Calculated properties

| crystal | case | method | remark | result |
|---|---|---|---|---|
| polar orthorhombic (Pca21) ZrO2 with Y on 12.5% of the cation sites and compensating vacancies on 3.12% of the O sites | (001) film at 0% biaxial strain, one quasi-random Zr28Y4O62 cell, single domain, axis 1 the long one and 3 along the polarization as counted from fluorite | LDA | not checked against measurements; a more distorted form of the stress-free polar phase is lower | clamped-film piezoelectric coefficient d33,f along the film normal -2.48 pm/V |
| polar orthorhombic (Pca21) HfO2 with Al on 12.5% of the cation sites and Mo on 6.25% of the cation sites | stress-free, one quasi-random Hf26Al4Mo2O64 cell, single domain, axis 1 the long one and 3 along the polarization as counted from fluorite | r²SCAN | not checked against measurements | d33,f piezo coefficient of a clamped thin film (c-axis direction) -6.13 pm/V |
| polar o-ZrO2 with 6.25% of the cations replaced by Sn | Zr30Sn2O64 SQS (one configuration), (001) film, in-plane strain +2% biaxial, single domain, long axis labelled 1, polarization axis labelled 3 with its sense taken from the fluorite parent | r²SCAN | not checked against measurements | clamped-film piezoelectric coefficient d33,f along the film normal -6.76 pm/V |
| wz-GaN with a cation-site Cr concentration of 4.17% | σ = 0, monodomain, single SQS configuration, Ga46Cr2N48 | r²SCAN+rVV10 | this method missed its lab check; the gap is narrow, which makes responses unsure | d33,f piezo coefficient of a clamped thin film (c-axis direction) 2.25 pm/V |